Simulation summary

Ti substituting for Hf at the (011) twin boundary in monoclinic HfO2, charge 0, one solute atom per 1.13 nm² | DFT (PBEsol) (remark: not checked against measurements) | solute segregation energy to the energetically preferred site from a substitutional site in bulk HfO₂ (negative if bound): -0.36 eV